Formula & Symmetry & Case & Theory & Result \\
\hline
CaB2S4 & Cccm & at 300 K & r²SCAN & lattice thermal conductivity along the a axis within a single 100 nm grain 14 W m-1 K-1; lattice thermal conductivity along the b axis within a single 100 nm grain 3.2 W m-1 K-1; c-axis κ$_{ph}$ within one 100 nm crystallite 2.8 W m-1 K-1 \\
Zn$_{2}$LaPN$_{4}$ & #121 & n-type carriers & HSE06 + SOC & S (300 K, doping 1e+18 cm⁻³) -351 μV/K; S (300 K, doping 1e+19 cm⁻³) -167 μV/K; S (300 K, doping 1e+20 cm⁻³) -48 μV/K \\